Simulation summary

crystal, symmetry, case, method, elastic strain energy [meV atom⁻¹], ⟨σ_∥⟩ (tension positive) [GPa]
Hf2Zr3MoN6, "Cm, #8", "-2.25% biaxial strain in the (100) plane, other dimensions held", PET-OMat-S (machine-learned potential), 22.95, -14.99